Simulation summary

We ran TM on tetragonal Fe3GeO4 in I-42m, No. 121 (remark: not the ground state) and found that its total magnetic moment per atom is 1.50 μ_B/atom.
We ran r2SCAN+rVV10 on AuNiF6 in P3 and found that its E_f is -1.50 eV per atom.